{"formula": "gas-phase dissociative electron attachment e⁻ + HNEtMe → CH2NHMe⁻ + CH3", "case": "parent molecule: ethylmethylamine", "xc": "PBE0-D3(BJ)//ωB97X-D3(BJ)", "remark": "not checked against measurements", "thermochemical threshold at 0 K [eV]": 3.99}
{"formula": "AlH(N(CH3)2)* → Al(N(CH3)2)* + H* on the Al/Rh-terminated RhAl(110) surface", "xc": "optB88-vdW//rev-vdW-DF2", "remark": "the same calculation in rev-vdW-DF2 missed its lab check", "activation energy from the adsorbed reactant [eV]": 0.04}
{"formula": "CCHCHCHC(C)CHC/Ru(10-11) adsorption system", "xc": "rev-vdW-DF2", "sum of net atomic Bader charges over the adsorbate [e]": -1.80, "ΔΦ (after minus before adsorption) at one adsorbate per 0.93 nm² [eV]": -0.75, "highest harmonic wavenumber of the adsorbate [cm⁻¹]": 3049}
{"formula": "wurtzite ZnO with uncompensated vacancies on 2.08% of the O sites", "case": "stress-free, Zn48O47 cell, uniform polarization reversal through the layered hexagonal structure", "xc": "r²SCAN+rVV10", "remark": "not checked against measurements", "barrier height for polarization switching [meV per formula unit]": 110.8, "relative energy of the reversed state (initial state = 0, dopants not redistributed) [meV per formula unit]": 0.0, "P_s = ΔP/2 along the c axis [μC/cm2]": 86.1}
{"formula": "Cl substituting for Al at the (101)[010] symmetric tilt grain boundary in θ-CuAl2", "case": "1.08 solute atoms per nm²", "xc": "r²SCAN + Landauer transport", "remark": "this method missed its lab check on pure metals' clean boundaries; a lower structure of the clean boundary exists; may not be converged", "solute-induced increase in specific grain boundary resistance [fΩ m²]": 0.092, "resistance–area product (RA) [fΩ m²]": 0.761, "average reflection probability R [%]": 42.6, "area-normalised Landauer conductance, G/A [×10¹⁵ S/m²]": 0.5603}
{"formula": "amorphous Si3N4 with surface densities of 4.3 NH2 and 4.3 NH per nm²", "case": "hydridodimethylaluminium adsorbed, surface cell area 1.16 nm², p = 10 Pa", "xc": "transition-state theory on ωB97M-V//r²SCAN+rVV10", "remark": "not checked against measurements; one patch of a glass that a learned potential made; the slab has a lower form", "log10(θ) at adsorption-desorption equilibrium for the intact molecule, 250 °C, reactions ignored": 0.0}
{"formula": "bare Cu(111)", "case": "reaction Ru(tmm)(CO)3 → Ru(tmm)(CO)2* + CO* (Ru(tmm)(CO)3 = tricarbonyl(trimethylenemethane)ruthenium) at a full inhibitor layer of ethanol (bound by EtOH → C2H5O* + ½ H2; 4.7 per nm²), less one molecule per cell,, 1.48 nm² cell", "xc": "optB88-vdW//r²SCAN+rVV10", "remark": "not checked against measurements; the inhibitors move aside, over an unknown barrier", "reaction energy from the separated reactants to the adsorbed products [eV]": -0.25}
{"formula": "bare α-quartz SiO2(0001), closed by siloxane bridges", "case": "etch step (*O)4Si + HF(g) + NH3(g) → (*O)3SiF + *OH + NH3(g) (HF breaking the Si-O back bond, with NH3 as the proton's relay), 1.44 nm² supercell", "xc": "HSE06-D3(BJ)//r²SCAN+rVV10 with a ωB97M-V cluster correction", "remark": "r2SCAN+rVV10 missed its lab check on barriers; the products lie above the transition state; the saddle covers only part of the step", "forward barrier from the adsorbed state [eV]": 0.19, "transition-state energy relative to the separated reactants [eV]": -0.70}